DFT results

HSE06@PBE run on PbSnPAs in R3m finished: calculated band gap = 0.8 eV
revPBE run on Ba2FeTaO6 in P4/mmm finished: magnetic moment = 0.4 μB per atom
PBEsol run on BeZn3S4 in P3m1 finished: formation energy = -0.8 eV per atom
PBEsol run on Ti3VO8 in Cmmm, +2.4% biaxial strain in the (001) plane finished: volume = 11 Å³ per atom
PBE run on Pb3Hg2ZnTe6 in P3m1 finished: calculated band gap = 0.3 eV
PBEsol run on MnFe2Co in Pmmm, [100] axis strained uniaxially by -0.75% finished: calculated band gap = 0.0 eV
LDA run on AlInO3 in R3c, under 15 GPa finished: hole mass (harmonic mean over directions) = 2.841 m_e
r2SCAN run on VCrSi2 in P21 (remark: doubtful: it includes the strain energy of another functional's geometry) finished: formation energy = -0.3 eV per atom
LDA run on Sn2SSe3 in P3m1 (remark: doubtful: it relaxed to a cell whose proportions differ from the given one's by over 8%) finished: density of states within about 0.2 eV of the Fermi level = 0.419 states/eV per atom
r2SCAN run on TiSi2O6 in C2, [010] axis strained uniaxially by +2% finished: longest distance from Ti to its first shell of neighbours = 1.809 Å, mean transverse strain = -0.012 %
PET-OMAD-S (machine-learned potential) run on TiSi in Cmmm, under biaxial strain of -1.5% in the (001) plane finished: energy relative to the unstrained cell = 4.997 meV/atom, mean in-plane stress, positive in tension = -3.821 GPa
PBE run on Sb3InO4Se2 in Amm2 finished: density of states within about 0.2 eV of the Fermi level = 0.083 states/eV per atom
PBEsol run on ZnIn2O4 in Pnma, [100] axis strained uniaxially by +1.2% finished: volume = 13 Å³ per atom
r2SCAN+D3(BJ) run on MoReS2Se2 in P-6m2 finished: volume = 19 Å³ per atom
PET-OMAD-S (machine-learned potential) run on MgZnO2 in Cm, under 12 GPa finished: volume = 11 Å³ per atom
PET-OMat-S (machine-learned potential) run on In3GaSb4 in R3m finished: formation energy = -0.1 eV per atom